r2SCAN+rVV10 gives Y<sub>2</sub>Fe [I4/mmm] an avg. Bader vol. (Y) of 22.6 Å3 and an avg. Bader vol. (Fe) of 30.1 Å3.
r²SCAN gives CoMn<sub>2</sub>Te<sub>4</sub> [Fd-3m] an avg. Bader vol. (Co) of 16.1 Å3, an avg. Bader vol. (Mn) of 12.9 Å3 and an avg. Bader vol. (Te) of 34.8 Å3.
r²SCAN predicts that ordered CoGa<sub>0.5</sub>Al<sub>0.5</sub> [P4/mmm] has an avg. Bader vol. (Co) of 14.7 Å3, an avg. Bader vol. (Ga) of 11.5 Å3 and an avg. Bader vol. (Al) of 5.1 Å3.
r²SCAN predicts that Ta<sub>3</sub>Mn<sub>8</sub>Al [P3m1] has an avg. Bader vol. (Ta) of 16.0 Å3, an avg. Bader vol. (Mn) of 13.2 Å3 and an avg. Bader vol. (Al) of 10.9 Å3.
r²SCAN gives ilmenite CdTiO<sub>3</sub> [R-3] an avg. Bader vol. (Cd) of 14.0 Å3, an avg. Bader vol. (Ti) of 7.0 Å3 and an avg. Bader vol. (O) of 12.7 Å3.
r²SCAN gives SrGa<sub>2</sub>SnO<sub>6</sub> [R-3] an avg. Bader vol. (Sr) of 19.3 Å3, an avg. Bader vol. (Ga) of 7.3 Å3, an avg. Bader vol. (Sn) of 10.1 Å3 and an avg. Bader vol. (O) of 15.5 Å3.
r2SCAN+rVV10 gives KTl2GaI4 [P2/m] an avg. Bader vol. (K) of 21.8 Å3, an avg. Bader vol. (Tl) of 33.9 Å3, an avg. Bader vol. (Ga) of 26.2 Å3 and an avg. Bader vol. (I) of 51.9 Å3.
r²SCAN predicts that Cr<sub>3</sub>IrB<sub>3</sub> [Cmcm] has an avg. Bader vol. (Cr) of 9.4 Å3, an avg. Bader vol. (Ir) of 17.1 Å3 and an avg. Bader vol. (B) of 7.9 Å3.
r²SCAN gives Pt2AuS4 [P2/m] an avg. Bader vol. (Pt) of 16.9 Å3, an avg. Bader vol. (Au) of 22.8 Å3 and an avg. Bader vol. (S) of 19.6 Å3.
r²SCAN predicts that LaYIn<sub>2</sub> [Fm-3m] has an avg. Bader vol. (La) of 25.4 Å3, an avg. Bader vol. (Y) of 19.4 Å3 and an avg. Bader vol. (In) of 35.0 Å3.
r²SCAN predicts that Nb4GaSi [P4/mcc] has an avg. Bader vol. (Nb) of 16.6 Å3, an avg. Bader vol. (Ga) of 16.9 Å3 and an avg. Bader vol. (Si) of 16.5 Å3.
r²SCAN gives Fe<sub>5</sub>Pt<sub>6</sub>Ge [Immm] an avg. Bader vol. (Fe) of 10.1 Å3, an avg. Bader vol. (Pt) of 17.7 Å3 and an avg. Bader vol. (Ge) of 12.2 Å3.
r²SCAN gives La<sub>4</sub>Ru<sub>2</sub>Sn [Cc] an avg. Bader vol. (La) of 25.5 Å3, an avg. Bader vol. (Ru) of 30.2 Å3 and an avg. Bader vol. (Sn) of 36.1 Å3.
r²SCAN gives Y<sub>3</sub>Pd<sub>2</sub>In [P4/mmm] an avg. Bader vol. (Y) of 16.4 Å3, an avg. Bader vol. (Pd) of 28.1 Å3 and an avg. Bader vol. (In) of 33.5 Å3.
r²SCAN gives Y<sub>5</sub>Ni<sub>6</sub> [Cmmm] an avg. Bader vol. (Y) of 16.6 Å3 and an avg. Bader vol. (Ni) of 21.5 Å3.
r²SCAN predicts that La<sub>3</sub>Al<sub>2</sub>Si<sub>2</sub> [C2/m] has an avg. Bader vol. (La) of 24.6 Å3, an avg. Bader vol. (Al) of 21.9 Å3 and an avg. Bader vol. (Si) of 29.3 Å3.
r²SCAN gives Ti<sub>6</sub>Fe<sub>5</sub>Ir [Immm] an avg. Bader vol. (Ti) of 9.7 Å3, an avg. Bader vol. (Fe) of 16.1 Å3 and an avg. Bader vol. (Ir) of 22.8 Å3.
r2SCAN+rVV10 gives In2Sn2S3 [C2/c] an avg. Bader vol. (In) of 25.6 Å3, an avg. Bader vol. (Sn) of 22.6 Å3 and an avg. Bader vol. (S) of 26.1 Å3.
r2SCAN+rVV10 gives Ba3BiI3 [Pm-3m] an avg. Bader vol. (Ba) of 30.6 Å3, an avg. Bader vol. (Bi) of 64.7 Å3 and an avg. Bader vol. (I) of 59.4 Å3.
r²SCAN predicts that Pd<sub>4</sub>Cu<sub>3</sub>In<sub>2</sub> [C2/m] has an avg. Bader vol. (Pd) of 16.9 Å3, an avg. Bader vol. (Cu) of 12.3 Å3 and an avg. Bader vol. (In) of 14.8 Å3.
r²SCAN gives Cs<sub>4</sub>(O<sub>2</sub>)<sub>6</sub>Cl [Im-3] an avg. Bader vol. (Cs) of 38.9 Å3, an avg. Bader vol. (Cl) of 47.9 Å3 and an avg. Bader vol. (O) of 15.0 Å3.
r²SCAN gives GeNb4Se8 [P63/mmc] an avg. Bader vol. (Ge) of 18.4 Å3, an avg. Bader vol. (Nb) of 14.3 Å3 and an avg. Bader vol. (Se) of 27.7 Å3.
r²SCAN gives Pt<sub>7</sub>Ga<sub>3</sub> [C2/m] an avg. Bader vol. (Pt) of 17.1 Å3 and an avg. Bader vol. (Ga) of 9.9 Å3.
r²SCAN gives CaLaGaO<sub>4</sub> [Pnma] an avg. Bader vol. (Ca) of 11.9 Å3, an avg. Bader vol. (La) of 19.7 Å3, an avg. Bader vol. (Ga) of 9.4 Å3 and an avg. Bader vol. (O) of 16.8 Å3.